Calculated properties

With HISS, we obtain for manganese metagermanate(001) surface (C2/c, #15) (7.7 Å film) (remark: not the ground state) a largest spin moment on one atom of 4.449 μB.